{"formula": "Nb₂InC", "sg": "R3m", "xc": "HSE06 hybrid DFT", "frequency of the lowest Γ-point optical mode (negative values denote imaginary frequencies) [cm-1]": 88.58}
{"formula": "InGaZnO₄", "sg": "R3m", "case": "-1% biaxial strain in the (11-20) plane", "xc": "r2SCAN meta-GGA", "E_strain [meV atom⁻¹]": 1.924, "average in-plane normal stress (+ tensile, − compressive) [GPa]": -2.477}
{"formula": "ZrRh₂Ga", "sg": "I4/mmm", "xc": "WC", "D(E) averaged from about 0.2 eV below to about 0.2 eV above E_F [states/eV per atom]": 0.288, "avg. Fermi velocity v_F [10⁵ m/s]": 6.547}
{"formula": "ScZnAlO4", "sg": "R3m", "xc": "DFT (PBEsol)", "remark": "doubtful", "hole effective mass (harmonic mean over directions) [m₀]": 1.766}